First-principles data

| Crystal | Symmetry | Case | Method | Remark | Result |
|---|---|---|---|---|---|
| SrMgIrO₆(11-20) surface | No. 149 | 7.8 Å thick layer | GGA-PBEsol | - | surface energy 0.62 J/m2 |
| BaSr3IrS6 | R-3c | - | GGA-PBEsol | - | reflectance at 589 nm 27.37 %; refractive index at 589 nm 3.111; extinction coefficient at 589 nm 0.484; refractive index at 193 nm 2.038; extinction coefficient at 193 nm 1.686 |
| ScCoCuIn | F-43m | (110) surface, 6.6 Å film | r²SCAN | - | net magnetic moment 0.24 μB/atom |
| CaTi2O4-type magnesium aluminum oxide | - | cadmium incorporated on the aluminum sublattice, substitution level 1/20 | HLE17 | - | net spin moment of the cell 1.005 μB; largest spin moment on one atom 0.347 μB |
| MoPt₉In₂ | No. 123 | neutral platinum-site vacancy (site 3 of 4), pure-element reservoirs, 24-atom supercell | TPSS | doubtful: it includes the strain energy of another functional's geometry | formation energy 1.38 eV |
| zinc blende gallium(III) arsenide | - | indium incorporated on the gallium sublattice, substitution level 1/27 | r²SCAN | - | lattice constant a 5.683 Å; mean distance from the doped site to its 4 nearest neighbours 2.586 Å; change in volume per atom 0.888 % |
| Ta₂WCo₉(0001) surface | No. 164 | 12.4 Å thick layer | EAM (force field) | - | surface energy 2.08 J/m2 |
| Sr₂Rh₄CuSb₃ | No. 115 | neutral interstitial krypton, pure-element reservoirs, 30-atom supercell | HSE06 | doubtful: it includes the strain energy of another functional's geometry | formation energy 5.56 eV |